First-principles data

According to DD-PBE0 on HSE06 geometries, Va_Si–Zr_Si in low quartz (SiO2) (charge -1, spin 1/2, about C1 symmetry, nucleus: O with 1 O at 1.32 Å and 1 Si at 1.71 Å, 1.32 Å from the atom with the most spin) has an isotropic ¹⁷O hyperfine coupling a of -39.3 MHz, an axial ¹⁷O hyperfine coupling b (A∥ = a + 2b) of -54.0 MHz, a quadrupole coupling eQVzz/h of ¹⁷O of -14.3 MHz and a net spin on the atom (in its Voronoi cell) of 0.275 electrons. According to DD-PBE0 on HSE06 geometries, Va_O–C_O in baddeleyite-type HfO2 (charge +1, spin 1/2, on the O site with 4 Hf at a mean 2.20 Å and the O site with 3 Hf at a mean 2.08 Å, about C1 symmetry, nucleus: O with 3 Hf at 2.01 to 2.17 Å, 3.03 Å from the atom with the most spin) (remark: this charge is never the stable one) has an isotropic ¹⁷O hyperfine coupling a of -4.20 MHz, an axial ¹⁷O hyperfine coupling b (A∥ = a + 2b) of -3.66 MHz, a quadrupole coupling eQVzz/h of ¹⁷O of 0.90 MHz and a net spin on the atom (in its Voronoi cell) of 0.021 electrons. According to DD-PBE0 on HSE06 geometries, interstitial O next to interstitial O in α-Al2O3 (R-3c) (charge -1, spin 1/2, about C1 symmetry, nucleus: O with 3 Al at 1.85 to 1.91 Å and 1 O at 1.90 Å, part of the defect and with the most spin) (remark: this charge is never the stable one) has an isotropic ¹⁷O hyperfine coupling a of -46.9 MHz, an axial ¹⁷O hyperfine coupling b (A∥ = a + 2b) of -84.9 MHz, a quadrupole coupling eQVzz/h of ¹⁷O of -7.26 MHz and a net spin on the atom (in its Voronoi cell) of 0.480 electrons.